Au4PbSiP2Sb2 (space group No. 38) | DFT (PBEsol) | cell volume per atom: 22.9 Å³/atom